Simulation summary

- tetragonal Ag₂NaLiI₄ in I-42m: DFT (LDA) mean electron mass 0.25 electron masses